Relaxed structures from a DFT study of these cases, among others:
- the reaction Zr(C2H5)2* + F* + C2H6(g) → Zr(C2H5)3* + HF(g) at a top Zr atom (originally bonded to 6 F) on β-ZrF4(-111)
- the reaction Zr(C2H5)3* + F* → Zr vacancy + ZrF(C2H5)3(g) at a top Zr atom (originally bonded to 6 F) on β-ZrF4(-111)
- the reaction Zr* + 4 F* → Zr vacancy + ZrF4(g) at a top Zr atom (originally bonded to 6 F) on β-ZrF4(-111)
- the reaction Zr* + 4 F* + 3 C2H6(g) → Zr vacancy + ZrF(C2H5)3(g) + 3 HF(g) at a top Zr atom (originally bonded to 6 F) on β-ZrF4(-111)
- the etch reaction ZrF4(s) + 3 C2H6(g) → ZrF(C2H5)3(g) + 3 HF(g) of bulk ZrF4 (C2/c)
- the reaction Zr(C2H5)2* + F* + Zn(C2H5)2(g) → Zr(C2H5)3* + ZnF(C2H5)(g) at a top Zr atom (originally bonded to 6 F) on β-ZrF4(-111)
- the reaction Zr* + 4 F* + 3 Zn(C2H5)2(g) → Zr vacancy + ZrF(C2H5)3(g) + 3 ZnF(C2H5)(g) at a top Zr atom (originally bonded to 6 F) on β-ZrF4(-111)
- a top Zr atom (originally bonded to 6 F) carrying 2 C2H5 (the surface has 2 F fewer) on β-ZrF4(-111)

They can include metastable forms and reference structures, such as a clean host or a free molecule. Learned potentials proposed many of the starting structures, and made any amorphous part.

A slab (C6F105H15Zr27), relaxed in r2SCAN+rVV10 with the first 40 atoms held:
153
Lattice="12.5928 0 0 -5.6259 14.2797 0 0 0 30" pbc="T T F"
F 6.562 5.092 6
F 6.148 13.282 6.018
F -0.37 8.184 6.238
F 1.135 10.67 6.421
F 6.27 8.835 6.526
F -0.159 4.394 6.559
F 0.443 13.901 6.705
F 3.51 0.959 6.776
F 0.489 1.557 6.794
F 4.364 11.042 6.801
F -3.847 11.376 6.829
F 8.179 2.036 6.931
F 2.119 6.652 6.933
F -2.265 6.295 7.135
F 5.268 2.695 7.272
Zr 12.093 0.12 7.498
Zr 0.02 9.569 7.461
F -1.667 10.677 7.642
F 10.385 1.208 7.726
Zr 5.885 4.556 7.659
F 4.163 5.598 7.713
Zr 5.387 9.849 7.846
Zr 4.942 0.502 7.925
Zr -1.109 5.087 8.024
F 9.955 3.728 8.215
F 3.912 8.376 8.154
F -2.123 13.208 8.306
F -4.617 13.315 8.34
F 6.993 10.913 8.529
F 7.528 3.866 8.616
F 1.436 8.527 8.563
Zr -3.421 11.593 8.655
F 5.202 13.104 8.728
Zr 8.681 2.07 8.759
F 0.542 6.084 8.799
Zr 2.582 6.747 8.757
F -1.248 8.412 8.835
F 6.688 1.378 8.873
F 6.454 6.139 8.859
F 0.396 10.797 9.154
F 6.306 8.592 9.302
F -3.409 9.61 9.398
F 0.064 13.404 9.418
F 8.828 0.1 9.465
F -0.083 1.004 9.471
F 3.887 1.642 9.542
F -0.361 3.651 9.479
F 4.415 10.833 9.537
F 4.998 4.012 9.553
F 2.642 4.776 9.673
F -1.929 6.064 9.778
F 4.357 6.826 10.071
F 8.317 7.252 10.116
F 10.324 2.084 10.217
F -1.757 11.552 10.177
F 2.169 12.16 10.195
Zr -2.4 8.002 10.425
Zr 4.098 12.684 10.38
F -4.282 12.101 10.606
Zr 6.284 7.157 10.701
F 7.948 2.626 10.815
Zr 3.643 3.215 10.835
F 1.908 7.265 10.792
Zr 0.159 11.919 10.846
Zr -0.41 2.262 11.001
F 1.595 2.797 10.956
F -0.459 8.01 11.077
F 5.964 13.006 11.145
F 6.847 5.187 11.225
F 0.947 9.964 11.406
F 5.6 2.917 11.594
F 5.726 9.026 11.573
F -2.558 9.374 11.823
F -0.43 13.679 11.804
F 3.607 14.012 11.915
F 0.442 0.655 11.972
F 4.092 11.351 11.968
F -0.603 4.039 12.055
F 9.279 4.293 12.117
F 3.563 4.721 12.168
F -2.493 6.731 12.153
F 3.209 8.963 12.195
F 3.513 1.762 12.265
F -3.03 13.658 12.346
F 5.103 6.726 12.408
F 7.496 7.401 12.403
Zr 7.312 3.648 12.492
Zr 1.095 8.21 12.456
F -0.899 11.285 12.506
Zr -4.959 12.839 12.541
F 10.917 1.822 12.628
F 1.5 12.104 12.563
F -0.024 6.495 12.92
F -3.769 11.192 13.056
F 6.318 11.223 13.09
Zr 4.801 9.757 13.246
F 8.227 2.053 13.439
Zr -1.71 5.204 13.415
F 2.365 6.801 13.433
F -0.702 8.858 13.51
Zr 4.223 0.081 13.595
F 5.583 4.302 13.644
F 5.626 13.664 13.579
F 5.666 1.399 13.705
Zr 9.739 0.607 13.834
F 7.836 5.204 13.832
Zr 4.142 5.862 14.026
F 1.618 9.613 13.955
Zr -2.099 10.393 13.994
F 9.13 8.756 14.057
F 6.513 8.937 14.204
F 4.192 8.172 14.342
F -4.65 13.324 14.334
F 10.144 3.704 14.37
F 3.667 10.943 14.45
F -2.046 12.495 14.36
F 2.851 13.443 14.434
F 2.809 4.384 14.531
Zr 7.835 7.262 14.509
F 0.278 13.291 14.518
Zr 1.557 11.663 14.611
F -0.253 4.871 14.743
F 9.809 6.413 14.696
F 3.199 0.938 14.924
F 5.953 6.451 14.9
F -0.239 10.841 15.023
H 0.071 7.299 15.405
F 10.151 1.116 15.585
F -2.618 10.323 15.802
F 3.573 6.156 15.902
H 0.533 2.57 15.953
Zr 1.515 5.08 16.211
C 0.403 7.02 16.417
F 7.912 7.556 16.355
F 1.985 11.784 16.435
H 2.041 8.451 16.612
H 11.07 3.779 16.72
C 0.571 3.185 16.87
H -0.524 6.751 16.951
C 1.082 8.214 17.086
H 0.466 9.12 17.051
C -0.833 3.355 17.453
H 1.228 2.65 17.566
H 11.325 2.402 17.77
H 1.295 8.014 18.137
H 3.107 4.499 18.171
H -0.831 4.011 18.326
C 2.294 5.249 18.267
H 2.802 6.222 18.283
H 1.102 4.012 19.596
C 1.514 5.022 19.551
H 0.673 5.718 19.629
H 2.127 5.162 20.447

A slab (C6F105H15Zr27), relaxed in r2SCAN+rVV10 with the first 40 atoms held:
153
Lattice="12.5928 0 0 -5.6259 14.2797 0 0 0 30" pbc="T T F"
F 6.562 5.092 6
F 6.148 13.282 6.018
F -0.37 8.184 6.238
F 1.135 10.67 6.421
F 6.27 8.835 6.526
F -0.159 4.394 6.559
F 0.443 13.901 6.705
F 3.51 0.959 6.776
F 0.489 1.557 6.794
F 4.364 11.042 6.801
F -3.847 11.376 6.829
F 8.179 2.036 6.931
F 2.119 6.652 6.933
F -2.265 6.295 7.135
F 5.268 2.695 7.272
Zr 12.093 0.12 7.498
Zr 0.02 9.569 7.461
F -1.667 10.677 7.642
F 10.385 1.208 7.726
Zr 5.885 4.556 7.659
F 4.163 5.598 7.713
Zr 5.387 9.849 7.846
Zr 4.942 0.502 7.925
Zr -1.109 5.087 8.024
F 9.955 3.728 8.215
F 3.912 8.376 8.154
F -2.123 13.208 8.306
F -4.617 13.315 8.34
F 6.993 10.913 8.529
F 7.528 3.866 8.616
F 1.436 8.527 8.563
Zr -3.421 11.593 8.655
F 5.202 13.104 8.728
Zr 8.681 2.07 8.759
F 0.542 6.084 8.799
Zr 2.582 6.747 8.757
F -1.248 8.412 8.835
F 6.688 1.378 8.873
F 6.454 6.139 8.859
F 0.396 10.797 9.154
F 6.298 8.591 9.308
F -3.408 9.612 9.405
F 0.064 13.404 9.417
F 8.836 0.106 9.479
F -0.083 1.009 9.471
F 3.886 1.634 9.547
F -0.366 3.667 9.498
F 4.994 4.006 9.544
F 4.417 10.834 9.538
F 2.636 4.769 9.655
F -1.925 6.076 9.78
F 4.359 6.824 10.081
F 8.314 7.257 10.128
F 10.326 2.096 10.211
F -1.757 11.549 10.175
F 2.172 12.166 10.185
Zr -2.4 8.007 10.429
Zr 4.101 12.681 10.385
F -4.281 12.106 10.614
Zr 6.283 7.158 10.71
F 7.954 2.631 10.826
Zr 3.641 3.214 10.829
F 1.906 7.273 10.773
Zr 0.165 11.915 10.84
Zr -0.411 2.262 11.005
F 1.597 2.793 10.954
F -0.459 8.097 11.067
F 6.823 5.185 11.239
F 5.964 13.002 11.157
F 1.012 9.983 11.389
F 5.595 2.911 11.58
F 5.76 9.034 11.589
F -2.592 9.363 11.849
F -0.446 13.66 11.802
F 3.606 14.001 11.931
F 0.44 0.653 11.976
F 4.091 11.341 11.967
F -0.585 4.015 12.098
F 3.592 4.771 12.101
F 9.248 4.317 12.174
F -2.464 6.744 12.154
F 3.235 8.942 12.183
F 3.508 1.778 12.287
F 5.102 6.76 12.433
F 7.503 7.368 12.42
Zr 1.109 8.224 12.436
F -3.035 13.672 12.353
Zr 7.3 3.642 12.504
F -0.88 11.23 12.487
F 10.903 1.802 12.611
F 1.498 12.13 12.558
Zr -4.961 12.838 12.552
F 0.017 6.476 12.794
F -3.777 11.188 13.064
F 6.311 11.222 13.112
Zr 4.796 9.744 13.256
Zr -1.652 5.246 13.436
F 2.368 6.813 13.402
F 8.245 2.071 13.468
F -0.699 8.823 13.518
Zr 4.232 0.084 13.587
F 5.539 4.294 13.633
F 5.635 13.667 13.601
F 5.69 1.396 13.668
Zr 9.743 0.608 13.841
F 7.782 5.166 13.896
F 1.631 9.643 13.919
Zr 4.106 5.845 14.005
Zr -2.103 10.37 13.979
F 9.106 8.739 14.095
F 6.495 8.915 14.218
F -2.028 12.477 14.317
F -4.637 13.329 14.342
F 10.296 3.686 14.368
F 2.785 4.337 14.382
F 4.157 8.183 14.379
F 3.674 10.954 14.45
F 2.849 13.447 14.442
Zr 7.799 7.235 14.526
F 0.278 13.301 14.523
Zr 1.558 11.673 14.6
F 9.765 6.393 14.687
F -0.261 5.159 14.829
F 5.895 6.44 14.924
F 3.276 0.902 14.99
H 0.185 2.59 14.952
F -0.232 10.835 15.002
H 0.427 7.607 15.37
F 10.109 1.113 15.607
F -2.601 10.323 15.795
C 0.677 2.702 15.919
F 3.471 6.012 15.904
H 1.307 1.839 16.122
Zr 1.652 4.658 16.288
H 1.928 7.917 16.252
F 7.885 7.502 16.378
C 0.861 7.704 16.372
F 1.977 11.759 16.431
H 11.292 3.207 16.707
H 0.407 8.6 16.81
C -0.272 3.068 17.036
C 0.6 6.441 17.195
H 3.707 3.435 17.381
H -0.477 6.327 17.352
H -0.037 4.067 17.524
H -0.242 2.382 17.881
C 2.838 3.813 17.953
H 1.054 6.546 18.192
H 2.381 2.924 18.4
H 3.711 5.716 18.596
C 3.295 4.802 19.027
H 4.064 4.379 19.682
H 2.46 5.101 19.665

A slab (C6F105H15Zr27), relaxed in r2SCAN+rVV10 with the first 40 atoms held:
153
Lattice="12.5928 0 0 -5.6259 14.2797 0 0 0 30" pbc="T T F"
F 6.562 5.092 6
F 6.148 13.282 6.018
F -0.37 8.184 6.238
F 1.135 10.67 6.421
F 6.27 8.835 6.526
F -0.159 4.394 6.559
F 0.443 13.901 6.705
F 3.51 0.959 6.776
F 0.489 1.557 6.794
F 4.364 11.042 6.801
F -3.847 11.376 6.829
F 8.179 2.036 6.931
F 2.119 6.652 6.933
F -2.265 6.295 7.135
F 5.268 2.695 7.272
Zr 12.093 0.12 7.498
Zr 0.02 9.569 7.461
F -1.667 10.677 7.642
F 10.385 1.208 7.726
Zr 5.885 4.556 7.659
F 4.163 5.598 7.713
Zr 5.387 9.849 7.846
Zr 4.942 0.502 7.925
Zr -1.109 5.087 8.024
F 9.955 3.728 8.215
F 3.912 8.376 8.154
F -2.123 13.208 8.306
F -4.617 13.315 8.34
F 6.993 10.913 8.529
F 7.528 3.866 8.616
F 1.436 8.527 8.563
Zr -3.421 11.593 8.655
F 5.202 13.104 8.728
Zr 8.681 2.07 8.759
F 0.542 6.084 8.799
Zr 2.582 6.747 8.757
F -1.248 8.412 8.835
F 6.688 1.378 8.873
F 6.454 6.139 8.859
F 0.396 10.797 9.154
F 6.298 8.591 9.308
F -3.408 9.612 9.405
F 0.065 13.404 9.417
F 8.835 0.106 9.478
F -0.083 1.009 9.471
F 3.886 1.634 9.546
F -0.366 3.666 9.497
F 4.994 4.007 9.544
F 4.417 10.834 9.538
F 2.636 4.769 9.655
F -1.926 6.075 9.78
F 4.359 6.824 10.08
F 8.314 7.256 10.128
F 10.326 2.094 10.212
F -1.757 11.549 10.175
F 2.172 12.166 10.186
Zr -2.4 8.006 10.429
Zr 4.101 12.681 10.385
F -4.282 12.107 10.613
Zr 6.283 7.158 10.71
F 7.954 2.63 10.825
Zr 3.641 3.214 10.828
F 1.906 7.273 10.774
Zr 0.164 11.915 10.84
Zr -0.411 2.262 11.005
F 1.597 2.793 10.954
F -0.459 8.091 11.068
F 6.826 5.185 11.239
F 5.964 13.003 11.156
F 1.008 9.982 11.39
F 5.596 2.912 11.579
F 5.758 9.034 11.589
F -2.591 9.363 11.848
F -0.446 13.661 11.8
F 3.606 14.002 11.93
F 0.439 0.654 11.977
F 4.091 11.342 11.967
F -0.585 4.017 12.097
F 3.593 4.769 12.101
F 9.251 4.314 12.174
F -2.464 6.742 12.154
F 3.234 8.944 12.183
F 3.509 1.778 12.285
F 5.103 6.758 12.432
F 7.503 7.37 12.42
Zr 1.108 8.224 12.437
F -3.035 13.673 12.352
Zr 7.301 3.642 12.503
F -0.882 11.234 12.487
F 10.904 1.804 12.613
F 1.497 12.13 12.557
Zr -4.961 12.838 12.551
F 0.014 6.479 12.805
F -3.777 11.188 13.062
F 6.312 11.223 13.111
Zr 4.796 9.745 13.257
Zr -1.654 5.243 13.438
F 2.371 6.81 13.399
F 8.245 2.07 13.467
F -0.7 8.828 13.517
Zr 4.232 0.085 13.586
F 5.543 4.292 13.633
F 5.635 13.667 13.6
F 5.693 1.394 13.663
Zr 9.743 0.608 13.841
F 7.785 5.168 13.893
F 1.629 9.643 13.92
Zr 4.108 5.844 14.005
Zr -2.103 10.373 13.979
F 9.106 8.74 14.094
F 6.496 8.916 14.219
F -2.029 12.481 14.318
F -4.637 13.329 14.341
F 10.289 3.685 14.371
F 2.793 4.33 14.383
F 4.157 8.182 14.378
F 2.848 13.447 14.442
Zr 7.801 7.236 14.525
F 3.674 10.954 14.45
F 0.278 13.302 14.524
Zr 1.557 11.674 14.601
F 9.769 6.394 14.689
F -0.257 5.139 14.825
F 5.896 6.439 14.924
F 3.278 0.913 14.984
H 0.194 2.569 14.961
F -0.234 10.837 15.003
H 0.411 7.578 15.352
F 10.11 1.112 15.608
F -2.605 10.329 15.794
C 0.681 2.689 15.931
F 3.469 6.012 15.902
H 1.308 1.827 16.144
H 1.905 7.924 16.231
Zr 1.657 4.647 16.288
F 7.882 7.502 16.378
C 0.843 7.693 16.353
F 1.976 11.761 16.431
H 11.296 3.219 16.701
H 0.371 8.585 16.781
C -0.273 3.066 17.04
C 0.607 6.433 17.189
H 3.698 3.409 17.378
H -0.467 6.311 17.365
H -0.029 4.061 17.532
H -0.261 2.378 17.884
C 2.845 3.813 17.956
H 1.076 6.55 18.179
H 2.379 2.941 18.425
H 3.769 5.708 18.555
C 3.341 4.809 19.007
H 4.113 4.38 19.654
H 2.525 5.134 19.655

A slab (C6F105H15Zr27), relaxed in r2SCAN+rVV10 with the first 40 atoms held:
153
Lattice="12.5928 0 0 -5.6259 14.2797 0 0 0 30" pbc="T T F"
F 6.562 5.092 6
F 6.148 13.282 6.018
F -0.37 8.184 6.238
F 1.135 10.67 6.421
F 6.27 8.835 6.526
F -0.159 4.394 6.559
F 0.443 13.901 6.705
F 3.51 0.959 6.776
F 0.489 1.557 6.794
F 4.364 11.042 6.801
F -3.847 11.376 6.829
F 8.179 2.036 6.931
F 2.119 6.652 6.933
F -2.265 6.295 7.135
F 5.268 2.695 7.272
Zr 12.093 0.12 7.498
Zr 0.02 9.569 7.461
F -1.667 10.677 7.642
F 10.385 1.208 7.726
Zr 5.885 4.556 7.659
F 4.163 5.598 7.713
Zr 5.387 9.849 7.846
Zr 4.942 0.502 7.925
Zr -1.109 5.087 8.024
F 9.955 3.728 8.215
F 3.912 8.376 8.154
F -2.123 13.208 8.306
F -4.617 13.315 8.34
F 6.993 10.913 8.529
F 7.528 3.866 8.616
F 1.436 8.527 8.563
Zr -3.421 11.593 8.655
F 5.202 13.104 8.728
Zr 8.681 2.07 8.759
F 0.542 6.084 8.799
Zr 2.582 6.747 8.757
F -1.248 8.412 8.835
F 6.688 1.378 8.873
F 6.454 6.139 8.859
F 0.396 10.797 9.154
F 6.304 8.597 9.306
F -3.402 9.619 9.415
F 0.056 13.412 9.439
F 8.833 0.101 9.478
F -0.072 1.02 9.468
F 3.874 1.64 9.52
F -0.366 3.678 9.508
F 5.003 4 9.539
F 4.408 10.834 9.531
F 2.636 4.76 9.632
F -1.924 6.079 9.781
F 4.358 6.831 10.081
F 8.318 7.26 10.127
F 10.333 2.095 10.201
F -1.756 11.554 10.184
F 2.162 12.162 10.187
Zr -2.395 8.004 10.439
Zr 4.094 12.677 10.385
F -4.292 12.101 10.616
Zr 6.28 7.168 10.71
F 7.954 2.606 10.799
Zr 3.649 3.209 10.812
F 1.911 7.266 10.781
Zr 0.159 11.912 10.844
Zr -0.41 2.269 11.009
F 1.601 2.811 10.972
F -0.451 8.098 11.07
F 6.795 5.194 11.224
F 5.955 13.006 11.158
F 0.985 9.985 11.417
F 5.602 2.887 11.573
F 5.736 9.048 11.582
F -0.455 13.684 11.825
F -2.573 9.375 11.856
F 3.595 13.987 11.934
F 0.443 0.651 11.975
F 3.644 4.821 12.025
F 4.082 11.325 11.96
F -0.582 4.001 12.127
F 9.222 4.317 12.113
F 3.518 1.74 12.227
F -2.447 6.756 12.167
F 3.211 8.919 12.202
F -3.038 13.65 12.335
F 5.11 6.79 12.447
F 7.509 7.39 12.409
Zr 1.112 8.205 12.446
Zr 7.327 3.652 12.469
F -0.903 11.27 12.512
Zr -4.981 12.833 12.548
F 10.89 1.779 12.589
F 1.485 12.134 12.555
F 0.057 6.453 12.76
F -3.776 11.2 13.078
F 6.302 11.228 13.114
Zr 4.784 9.729 13.269
F 8.207 2.049 13.446
Zr -1.63 5.261 13.48
F 2.374 6.765 13.458
F -0.697 8.803 13.543
Zr 4.2 0.068 13.569
F 5.569 4.274 13.603
F 5.621 13.667 13.61
F 5.616 1.396 13.744
Zr 9.731 0.617 13.842
F 7.788 5.168 13.867
F 1.617 9.623 13.95
Zr 4.111 5.779 13.973
Zr -2.11 10.364 13.983
F 9.104 8.75 14.096
F 2.961 4.035 14.182
F 6.487 8.926 14.207
F 10.29 3.652 14.308
F -4.639 13.362 14.327
F 4.138 8.198 14.414
F 3.656 10.963 14.441
F -2.058 12.526 14.367
F 2.83 13.452 14.437
Zr 7.79 7.234 14.517
F 0.257 13.299 14.511
Zr 1.55 11.676 14.598
F 9.72 6.4 14.697
F 3.126 1.107 14.82
H 0.683 1.939 14.929
F -0.385 5.317 14.91
F 5.889 6.442 14.874
F -0.25 10.842 15.001
F 10.089 1.105 15.612
F -2.629 10.359 15.792
F 3.676 5.519 15.881
C 0.764 2.248 15.985
H 5.221 2.265 16.23
H -0.063 2.934 16.192
Zr 2.726 3.257 16.163
F 7.832 7.535 16.365
F 1.953 11.777 16.43
H 1.575 0.353 16.728
H 12.42 0.424 16.762
C 0.731 1.025 16.903
H 4.063 0.106 16.967
C 4.487 2.249 17.055
H 1.234 6.134 17.164
H 0.013 4.928 17.531
C 4.408 0.86 17.681
H 4.847 2.982 17.792
C 0.956 5.353 17.878
H 0.751 1.321 17.955
C 2.044 4.287 17.992
H 5.373 0.516 18.067
H 2.963 4.723 18.413
H 3.704 0.841 18.517
H 1.743 3.488 18.687
H 0.76 5.852 18.832

A slab (C6F105H15Zr27), relaxed in r2SCAN+rVV10 with the first 40 atoms held:
153
Lattice="12.5928 0 0 -5.6259 14.2797 0 0 0 30" pbc="T T F"
F 6.562 5.092 6
F 6.148 13.282 6.018
F -0.37 8.184 6.238
F 1.135 10.67 6.421
F 6.27 8.835 6.526
F -0.159 4.394 6.559
F 0.443 13.901 6.705
F 3.51 0.959 6.776
F 0.489 1.557 6.794
F 4.364 11.042 6.801
F -3.847 11.376 6.829
F 8.179 2.036 6.931
F 2.119 6.652 6.933
F -2.265 6.295 7.135
F 5.268 2.695 7.272
Zr 12.093 0.12 7.498
Zr 0.02 9.569 7.461
F -1.667 10.677 7.642
F 10.385 1.208 7.726
Zr 5.885 4.556 7.659
F 4.163 5.598 7.713
Zr 5.387 9.849 7.846
Zr 4.942 0.502 7.925
Zr -1.109 5.087 8.024
F 9.955 3.728 8.215
F 3.912 8.376 8.154
F -2.123 13.208 8.306
F -4.617 13.315 8.34
F 6.993 10.913 8.529
F 7.528 3.866 8.616
F 1.436 8.527 8.563
Zr -3.421 11.593 8.655
F 5.202 13.104 8.728
Zr 8.681 2.07 8.759
F 0.542 6.084 8.799
Zr 2.582 6.747 8.757
F -1.248 8.412 8.835
F 6.688 1.378 8.873
F 6.454 6.139 8.859
F 0.396 10.797 9.154
F 6.243 8.573 9.349
F -0.094 1.049 9.394
F -0.32 3.654 9.441
F -3.41 9.62 9.389
F 0.043 13.435 9.45
F 8.848 0.127 9.524
F 4.405 10.829 9.528
F 3.925 1.663 9.573
F 5.03 3.996 9.592
F 2.673 4.784 9.696
F -1.926 6.099 9.781
F 4.339 6.797 10.114
F 8.3 7.28 10.142
F 2.16 12.199 10.145
F -1.761 11.548 10.171
F 10.353 2.119 10.282
Zr -2.417 8.029 10.426
Zr 4.099 12.674 10.364
F -4.399 11.922 10.601
F 7.951 2.627 10.768
Zr 6.255 7.099 10.761
F 1.907 7.313 10.76
Zr 0.151 11.951 10.838
Zr 3.686 3.248 10.905
Zr -0.334 2.273 10.966
F 1.65 2.81 10.984
F -0.468 8.199 11.058
F 6 12.974 11.115
F 6.833 5.168 11.262
F 0.996 10.083 11.386
F 5.69 8.975 11.629
F 0.639 0.53 11.682
F 5.532 3.049 11.808
F -2.598 9.434 11.851
F 4.075 11.35 11.937
F -2.895 13.291 11.905
F -0.429 13.768 11.862
F -0.595 4.051 11.99
F 3.82 13.95 11.965
F -2.423 6.843 12.147
F 3.204 8.99 12.164
F 3.526 1.601 12.256
F 9.33 4.437 12.341
F 3.405 4.677 12.273
F 7.493 7.406 12.42
Zr 1.118 8.292 12.395
Zr -4.902 12.819 12.413
F 5.056 6.656 12.536
F -0.921 11.331 12.531
F 1.511 12.242 12.498
Zr 7.453 3.554 12.554
F 0.083 6.432 12.631
F 11.314 1.678 12.685
F 6.331 11.255 13.031
F 8.855 2.005 13.135
F -3.831 11.22 13.207
Zr 4.776 9.805 13.253
Zr -1.556 5.336 13.402
F 2.25 7.058 13.533
F -0.677 8.788 13.531
Zr -1.732 14.107 13.476
F 6.029 13.629 13.66
F 7.39 5.18 13.836
Zr 10.008 0.539 13.857
F 1.603 9.788 13.863
F -3.968 13.938 13.875
F 6.706 2.559 13.983
Zr -2.112 10.268 13.989
F 9.117 8.671 14.07
Zr 3.949 5.95 14.221
F 6.489 8.989 14.199
F 10.778 3.672 14.321
F 0.157 13.414 14.338
F 4.856 4.303 14.369
F 4.109 8.37 14.434
F 3.647 11.09 14.405
F 2.885 13.568 14.39
F 9.526 6.196 14.544
Zr 7.679 7.22 14.529
Zr 1.518 11.796 14.543
F -2.138 12.388 14.465
F 2.251 4.852 14.685
F 3.876 1.098 14.847
F -0.476 5.807 14.988
F -0.248 10.905 14.972
F 5.801 6.618 15.067
F 10.362 1.041 15.622
H 0.327 8.24 15.741
F -2.559 10.188 15.81
H 0.09 3.324 16.049
F 3.422 6.389 16.109
F 7.975 7.563 16.348
F 1.913 11.974 16.366
Zr 1.305 5.731 16.492
C 0.448 7.775 16.729
C 0.197 3.865 17.002
H -1.819 4.71 17.008
H -1.658 7.237 16.964
H 1.213 8.36 17.257
C -0.875 7.786 17.496
H 0.827 3.24 17.645
C -1.175 4.087 17.636
H -1.262 8.796 17.667
H 10.876 3.15 17.805
H -0.767 7.317 18.478
H 3.522 7.305 18.516
H -1.093 4.587 18.605
H 2.726 4.853 18.564
C 2.029 5.71 18.597
C 2.732 6.937 19.176
H 1.21 5.385 19.252
H 2.028 7.76 19.325
H 3.197 6.735 20.146
